GFN1-xTB (tight binding) predicts that AlB4N5 [R3m] (under an applied pressure of 20 GPa) has a volume of 6.5 Å³/atom.
GGA-PBEsol gives intermetallic VNi [P2/m] a volume of 11.4 Å³/atom.